{"formula": "amorphous phase of In-Ga-Zn-O with 3:1:1 cation stoichiometry", "case": "O atom (bonded to 3 In and 1 Zn; 3.47 Å from the defect) at interstitial H (charge +1; as a hydroxyl; nearest metals Ga at 2.4 Å, Zn at 2.4 Å, Zn at 2.7 Å, In at 3.0 Å and In at 3.2 Å)", "xc": "r²SCAN", "remark": "such values missed their lab check; a learned potential made the glass", "quadrupole coupling C_Q of ¹⁷O [MHz]": -2.22, "field-gradient asymmetry η": 0.24}
{"formula": "amorphous phase of In-Ga-Zn-O with 5:1:3 cation stoichiometry", "case": "O atom (bonded to 3 In and 1 Zn; 3.17 Å from the defect) at interstitial H (charge -1; as a hydroxyl; nearest metals Zn at 2.6 Å, In at 2.6 Å, Ga at 2.6 Å, Zn at 2.6 Å and Ga at 2.7 Å)", "xc": "r²SCAN", "remark": "not checked against measurements; a learned potential made the glass; it may ionize in a larger cell; metals trap two of the electrons, and in HSE06 such forms are almost never as stable as charge +1; includes a lasting rearrangement of the glass; without the cell's charged background, about 0.2 eV higher per unit of positive charge; with the core hole its sign may differ", "initial-state O 1s binding-energy shift (relative to its element's mean in the defect-free film) [eV]": 0.28, "initial-state O 1s binding-energy shift (relative to the same atom without the defect) [eV]": 0.10}
{"formula": "quartz (SiO2)", "sg": "P3_221", "case": "Re at the Si position, charge 0, spin 1/2, about C2 symmetry, nucleus: O with 2 Si at 1.61 Å, 3.89 Å from the atom with the most spin, mean of 2 alike", "xc": "DD-PBE0 on HSE06 geometries", "isotropic ¹⁷O hyperfine coupling a [MHz]": -0.41, "axial ¹⁷O hyperfine coupling b (A∥ = a + 2b) [MHz]": -0.27, "quadrupole coupling eQVzz/h of ¹⁷O [MHz]": -5.58, "net spin on the atom (in its Voronoi cell) [electrons]": 0.001}
{"formula": "tetragonal TiSrO3", "case": "Ag at the Ti position, charge -1, spin 1, about C1 symmetry, nucleus: Ag with 6 O at 2.07 to 2.09 Å, part of the defect and with the most spin", "xc": "HSE", "remark": "some of the distortion may be the host's own", "net spin on the atom (in its Voronoi cell) [electrons]": 0.877, "net s spin on the atom (in its PAW sphere) [electrons]": -0.008, "net p spin on the atom (in its PAW sphere) [electrons]": -0.010, "net d spin on the atom (in its PAW sphere) [electrons]": 0.915, "net f spin on the atom (in its PAW sphere) [electrons]": -0.001}
{"formula": "O-deficient site (V_O) with added H close to the a-SiO2/a-InGaZnO4 interface", "case": "2.2 Å into the amorphous InGaZnO4 from interface 2", "xc": "HSE", "remark": "one site in one model; includes a wider rearrangement of the stack; an unsure charge correction; a lower structure may be missing; the passivant doesn't stay bonded at the defect; binding against interstitial H probably comes from the glass's unlike sites, not an attraction; not checked against measurements", "binding energy (positive if bound) relative to interstitial H 6.0 Å into the amorphous InGaZnO4 (Fermi level at mid-gap of amorphous InGaZnO4) [eV]": 0.51}
{"formula": "reaction Co(tmeda)Cl2* → Co(tmeda)Cl* + Cl* on Si-terminated CoSi2(111) precovered with 16.1 Si per nm²", "case": "1.49 nm² cell, tmeda: tetramethylethylenediamine", "xc": "RPBE//rev-vdW-DF2", "remark": "no saddle, as the path falls straight to the products; a reactant or product has no intact minimum", "energy of the proposed path's top relative to the gas-phase reactant [eV]": -0.08}
{"formula": "rutile TiO2", "case": "Tc at the Ti position, charge -1, spin 1, about D2h symmetry", "xc": "HSE", "net spin on all the O atoms [electrons]": 0.31, "net spin on all the Tc atoms [electrons]": 1.68, "net spin on all the Ti atoms [electrons]": 0.01}
{"formula": "amorphous Ga2O3", "case": "Ga atom (bonded to 4 O; to 5 O without the defect; 2.10 Å from the defect) at an O vacancy (charge +2; the missing O was bonded to 3 Ga; nearest metals Ga at 1.6 Å, Ga at 2.0 Å, Ga at 2.1 Å, Ga at 3.6 Å and Ga at 3.6 Å)", "xc": "LAK on r2SCAN geometries", "remark": "such values missed their lab check; a learned potential made the glass; includes a lasting rearrangement of the glass", "quadrupole coupling C_Q of ⁷¹Ga [MHz]": 13.2}
{"formula": "diamond(100)-(2×1), with one H on each dimer atom, after adsorbing 15.8 O per nm²", "case": "1.01 nm² cell", "xc": "r2SCAN+rVV10", "remark": "this method missed its lab check on level shifts", "shift of the vacuum level from the unmodified surface (against the potential deep in the slab) [eV]": 2.17}
{"formula": "monoclinic HfO2", "sg": "P21/c", "case": "Zr on Hf's site next to a vacancy of O, charge +1, spin 1/2, on the O site with 3 Hf at a mean 2.08 Å, about C1 symmetry, nucleus: Hf with 6 O at 2.03 to 2.22 Å, 3.43 Å from the atom with the most spin", "xc": "r2SCAN on HSE06 geometries", "remark": "the isotropic part lacks core polarization", "isotropic ¹⁷⁷Hf hyperfine coupling a [MHz]": 55.6, "axial ¹⁷⁷Hf hyperfine coupling b (A∥ = a + 2b) [MHz]": 8.47}
{"formula": "cubic ZnSe", "case": "Ti at the Zn position, net spin 0 μB at charge +2 and 1 μB at charge +1", "xc": "DD-r2SCAN", "remark": "such values missed their lab check", "relaxation energy (charge +2, from the geometry of charge +1) [eV]": 0.39, "Huang Rhys factor (charge +2, from the geometry of charge +1)": 17, "effective phonon energy (charge +2, along the +2/+1 configuration coordinate) [meV]": 22, "relaxation energy (charge +1, from the geometry of charge +2) [eV]": 0.42, "Huang Rhys factor (charge +1, from the geometry of charge +2)": 17, "effective phonon energy (charge +1, along the +2/+1 configuration coordinate) [meV]": 23}
{"formula": "zinc-blende ZnS", "sg": "F-43m", "case": "vacancy on the S sublattice, net spin 0 μB at charge +2 and 1 μB at charge +1", "xc": "HSE", "remark": "one charge is never the lowest (negative U)", "mass-weighted displacement ΔQ between the charge states (+2/+1) [amu^½ Å]": 7.41, "largest displacement of an atom between the charge states (+2/+1) [Å]": 0.45}
{"formula": "In adatom at a close-packed Pt(100) step", "xc": "transition-state theory on r2SCAN+rVV10", "remark": "this method missed its lab check on barriers; the program warned about an electronic state", "rate per path of hopping on the terrace (25 °C) [s⁻¹]": 140, "rate per path of hopping on the terrace (100 °C) [s⁻¹]": 17000, "rate per path of hopping on the terrace (250 °C) [s⁻¹]": 4.3e+06, "rate per path of hopping on the terrace (400 °C) [s⁻¹]": 9.2e+07}
{"formula": "4H-SiC", "sg": "P63mc", "case": "vanadium (V, which isn't a vacancy) on Si's site next to interstitial F, 4H polytype, charge -2, spin 1, on the hexagonal site of Si, about Cs symmetry, nucleus: Si with 4 C at 1.81 to 1.91 Å, 3.1 Å from the atom with the most spin, mean of 2 alike", "xc": "PBEsol on HSE06 geometries", "remark": "the isotropic part lacks core polarization", "isotropic ²⁹Si hyperfine coupling a [MHz]": -11.7, "axial ²⁹Si hyperfine coupling b (A∥ = a + 2b) [MHz]": -0.57}
{"formula": "the reaction RuCp2* → Ru(cyclo[CCHCHCHCH])(Cp)* + H* on Ru(0001) precovered with 7.5 NH per nm²", "case": "1.59 nm² cell", "xc": "harmonic transition-state theory on rev-vdW-DF2", "remark": "this method missed its lab check on clean surfaces' barriers; the layer has a lower arrangement that the search missed; any barrier to entering the layer is left out; may be too fast, as any rise to the separated fragments isn't counted", "log10 of the reaction probability per collision from the gas (300 °C, if the layer doesn't block it)": -0.7}
{"formula": "Ag", "sg": "Fm-3m", "case": "Mo on Ag's site next to a vacancy of Ag, in the lowest form on its migration path", "xc": "GGA-PBEsol", "remark": "a rival form or path lies close; this method missed its lab check", "lowest principal value of the elastic dipole (positive if it expands the crystal) [eV]": -3.9, "middle principal value of the elastic dipole (positive if it expands the crystal) [eV]": -3.8, "highest principal value of the elastic dipole (positive if it expands the crystal) [eV]": -3.8}
{"formula": "bixbyite In2O3", "case": "Sn-Mg pair (Sn_In–Mg_In), charge +1, spin 1/2, on the In site with 6 O at a mean 2.18 Å and the In site with 6 O at a mean 2.19 Å, about C1 symmetry, nucleus: O with 1 Mg at 2.09 Å and 3 In at 2.20 to 2.25 Å, 2.55 Å from the atom with the most spin", "xc": "HSE", "principal ¹⁷O hyperfine value (smallest in size) [MHz]": -3.18, "principal ¹⁷O hyperfine value (middle in size) [MHz]": -3.56, "principal ¹⁷O hyperfine value (largest in size) [MHz]": -80.4, "core-polarization part of the isotropic ¹⁷O hyperfine coupling [MHz]": 22.3}
{"formula": "C11b MoSi2 with Ti substituted on Mo sites at the (114)[1-10] symmetric tilt grain boundary", "case": "most stable site, one solute atom per 0.81 nm²", "xc": "r²SCAN", "shortest Ti-Si distance from the solute [Å]": 2.55, "shortest Ti-Mo distance from the solute [Å]": 3.03, "Bader charge of the Ti solute [e]": 1.26, "Hirshfeld magnetic moment of the Ti solute [μB]": 0.00, "Voronoi volume of the Ti solute [Å³]": 14.4}
{"formula": "fluorinated wz-ZnO(10-10), 11.9 F nm⁻²", "case": "ligand transfer F* + B(NMe2)3 → NMe2* + BF(NMe2)2, which hands NMe2 to a top Zn atom (originally bonded to 4 F and 1 O), 1.34 nm² cell", "xc": "HSE06-D3(BJ)//r2SCAN+rVV10", "remark": "not checked against measurements; other bonds change too; the product has a lower form; the surface is metastable, as it has a lower form", "reaction energy (from the separated reactants to the separated products) [eV]": 0.21, "desorption energy of the gaseous product [eV]": 1.12}
{"formula": "the reaction Hf(NH2)F2* + H* → Hf(NH2)F* + HF* on Hf/N-terminated HfN(100)", "xc": "rev-vdW-DF2", "remark": "this method missed its lab check; freeing the products takes more than this barrier; only an estimate, as no saddle converged; a reactant or product has no intact minimum", "activation barrier from the separately adsorbed reactants [eV]": 2.54}
{"formula": "2H-MoS2", "case": "Ti-C pair (Ti_Mo–C_S), 2H polytype, at the measured lattice, charge 0", "xc": "r²SCAN", "remark": "such values missed their lab check, which had only other elements", "initial-state S 2p binding-energy shift from the perfect crystal (mean over 2 atoms 3.8 Å from the defect's centre) [eV]": -0.05, "initial-state Mo 3d binding-energy shift from the perfect crystal (mean over 2 atoms 4.3 Å from the defect's centre) [eV]": -0.11}
{"formula": "amorphous ternary oxide containing gallium and zinc in a mole ratio of 5 to 1", "case": "Ga atom (neighbours O at 1.82, 1.86, 1.88 and 1.92 Å; nearest metal Zn at 2.94 Å; 3.13 Å from the defect) at interstitial H (charge +1; as a hydroxyl; nearest metals Ga at 2.4 Å, Zn at 2.6 Å, Ga at 2.6 Å, Zn at 3.1 Å and Ga at 3.1 Å)", "xc": "r2SCAN ΔSCF", "remark": "not checked against measurements; a learned potential made the glass; includes a lasting rearrangement of the glass; without the cell's charged background, about 0.2 eV higher per unit of positive charge", "core-level Ga 2p binding-energy shift (relative to its element's mean in the defect-free film) [eV]": 0.27}
{"formula": "gas-phase dissociative electron attachment e⁻ + YCl2(NMe2) → YCl2 + NMe2⁻", "xc": "CCSD(T)//ωB97X-D3(BJ)", "remark": "not checked against measurements", "thermochemical threshold energy at 0 K [eV]": 3.37}
{"formula": "Si–Ge bond cleavage in SiF3-Ge(GeH3)3 (a cluster model of SiGe) by OH⁻ in aqueous solution", "case": "3 further explicit waters, etchant at 1 mol/L, associative path", "xc": "ωB97M-V/C-PCM//B3LYP-D4", "remark": "this method missed its lab check", "Gibbs energy of the first intermediate relative to the separated reactants (adduct, 25 °C) [kJ/mol]": -77.5, "Gibbs energy of the second transition state relative to the separated reactants (Si-Ge breaks, 25 °C) [kJ/mol]": -64.6, "Gibbs energy of the second intermediate relative to the separated reactants (with the bond broken and a new group on the center, 25 °C) [kJ/mol]": -67.9, "Gibbs energy of the third transition state relative to the separated reactants (Si-O forms, 25 °C) [kJ/mol]": -67.9, "Gibbs energy of the third intermediate relative to the separated reactants (with the bond broken and a new group on the center, 25 °C) [kJ/mol]": -73.6, "Gibbs energy of the fourth transition state relative to the separated reactants (H transfer, 25 °C) [kJ/mol]": -62.2}
{"formula": "CH3OH(ads) → CH3O(ads) + H(ads) on Mo(110) at an O precoverage of 8.0 nm⁻²", "case": "1.12 nm² cell", "xc": "r2SCAN+rVV10//rev-vdW-DF2", "remark": "not checked against measurements", "reaction energy (each species adsorbed separately) [eV]": -1.34}
{"formula": "Y on Ta's site in amorphous TaC", "case": "mean over sites", "xc": "r²SCAN", "remark": "not checked against measurements; a learned potential made the glass", "substitution energy (against bulk Y and bulk Ta) [eV]": -0.03}
{"formula": "the reaction ZrF2* → ZrF* + F* on Si-terminated ZrSi2(021) (axes c < a < b)", "xc": "rev-vdW-DF2", "remark": "this method missed its lab check", "activation barrier from the adsorbed reactant [eV]": 0.83}
{"formula": "short-circuited CoSi2(001)/Hf0.5Zr0.5O2(001)/CoSi2(001) capacitor with a ferroelectric Pca2_1 film and Si-terminated electrodes", "case": "8 cation planes thick, ordered alloy, fluorite-type CoSi2 strained to fit the film, abrupt single-domain model, polarization counted from cubic fluorite, with 1 O added for each outermost cation at its top interface, polarized away from the top interface", "xc": "PBEsol on r2SCAN+rVV10 geometries", "remark": "not checked against measurements; the electrode is strained by up to 5.1%", "shift of the top interface's electron barrier from the stoichiometric interface's [eV]": -0.11}
{"formula": "interstitial O near the interface of SiO2 on Si(111)", "case": "0.4 Å into the Si from interface 2, bonded to 2 Si at charge 0", "xc": "TASK", "remark": "one site in one model; shallow levels aren't counted", "stable charge across the gap of Si [e]": 0.00}
{"formula": "aqueous cleavage of the Si-Si bond of SiF3-SiH2BH3⁻ (a cluster model of boron-doped silicon) by HF", "case": "3 further explicit waters, etchant at 1 mol/L", "xc": "ωB97M-V/C-PCM//B3LYP-D4", "remark": "this method missed its lab check", "Gibbs energy of the reactant complex relative to the separated reactants (25 °C) [kJ/mol]": 29.8, "Gibbs energy of the product complex relative to the separated reactants (25 °C) [kJ/mol]": -93.5}
{"formula": "product complex (PC) for the ligand exchange WF6(g) + In(CH3)3(g) → W(CH3)F5(g) + In(CH3)2F(g)", "case": "singlet", "xc": "PW6B95-D3(BJ)//ωB97X-D3(BJ)", "remark": "not checked against measurements", "enthalpy at 298 K relative to the separated reactants [kJ/mol]": -88.2}
{"formula": "bare (0001)-oriented β-Si3N4 surface", "case": "Mo atom (bonded to 6 C, and to Si of the surface) of intact adsorbed Mo(CO)6, coverage 0.67 per nm²", "xc": "r2SCAN on r2SCAN+rVV10 geometries", "remark": "the surface is metastable, as it has a lower form; at best metastable, as a reacted form is lower", "Bader charge of Mo (ground state) [e]": 1.33, "Bader charge of Mo (with the core hole, counting its charge) [e]": 0.94, "adsorbate's gain of Bader electrons with the core hole (which overstates the charge transfer)": 0.50}